PBEsol predicts that an isolated sheet of O4ScTa [P2/m, No. 10] (1L) has an EA of 4.57 eV.
BLYP predicts that the (100) BrK3O surface [P4/mbm, No. 127] (t_film = 18.2 Å) has an EA of 0.90 eV.
MS0 gives the (010) CdMg2S2Se surface [Cmc21, No. 36] (t_film = 10.7 Å) an EA of 3.34 eV.
SCAN predicts that an isolated sheet of C3NH5Br has an EA of 2.79 eV.